Calculated properties

cubic iron disulphide, Mn on the Fe site (Mn_{Fe}), 1 in 8 by DFT-PBE -> a 5.420 Å, ⟨d_NN⟩ (dopant site, 6-fold coordination) 2.281 Å, relative change in mean atomic volume 0.871 %
ZnSnPAs (space group Pmm2, no. 25), Si on the As site (Si_{As}), 25% Si by DFT-PBE -> a 4.045 Å, cell length b 4.127 Å, c 5.863 Å, ⟨d_NN⟩ (dopant site, 4-fold coordination) 2.506 Å, relative change in mean atomic volume -0.708 %
gallium(III) nitride, (110)-oriented film, about 11 Å thick by DFT-PBEsol -> a 3.179 Å, cell length b 4.496 Å, mean distance to the closest neighbouring atom 1.913 Å, height difference Δz between the highest and lowest atoms 9.628 Å
ZrTiTe2Se2, sheet by DFT-PBEsol -> a 3.619 Å, cell length b 6.445 Å, mean distance to the closest neighbouring atom 2.648 Å, height difference Δz between the highest and lowest atoms 3.765 Å, mean Se–neighbor distance (3 nearest neighbors) 2.587 Å, mean Te–neighbor distance (3 nearest neighbors) 2.836 Å
Na4SiGeO6 (space group Cm) by DFT (LDA) -> a 6.085 Å, cell length b 10.57 Å, c 9.563 Å
BaMg2Bi2 (space group P-3m1, no. 164), In on the Mg site (In_{Mg}), under +1.5% of biaxial strain in the (0001) plane, 16.7% In by DFT-PBE -> a 4.993 Å, c 8.262 Å, ⟨d_NN⟩ (dopant site, 4-fold coordination) 3.102 Å, relative change in mean atomic volume 0.003 %
Al2BAs3 (space group P3m1, no. 156), Si on the B site (Si_{B}) (site 2 of 2), 1 in 6 by DFT (r2SCAN) -> a 3.841 Å, c 19.09 Å, ⟨d_NN⟩ (dopant site, 4-fold coordination) 2.530 Å, relative change in mean atomic volume 2.291 %
HfCoPt6 (space group P4/mmm), Ni substituting for Co, 1 in 4 by DFT-PBEsol -> a 3.918 Å, c 7.807 Å, ⟨d_NN⟩ (dopant site, 12-fold coordination) 2.742 Å, relative change in mean atomic volume -0.112 %
Ga2AlAsSb2 (space group P21), In substituting for Ga (next to 4 Sb), 1 in 8 by DFT-PBEsol -> a 4.242 Å, cell length b 6.985 Å, c 11.23 Å, ⟨d_NN⟩ (dopant site, 4-fold coordination) 2.758 Å, relative change in mean atomic volume 1.682 %
LiNiGa2 (space group Fm-3m, no. 225) by DFT (r2SCAN) -> a 5.837 Å
ordered Hf0.5Zr0.5NiSn (space group R3m, no. 160) by DFT-PBE -> a 4.336 Å, c 21.25 Å, ρ 8.993 g/cm3, mean distance to the closest neighbouring atom 2.646 Å, minimum nearest-neighbour distance 2.637 Å
ordered Sn0.125Ge0.625Si0.25 (space group P3m1, no. 156) by DFT-PBE -> a 4.084 Å, c 13.47 Å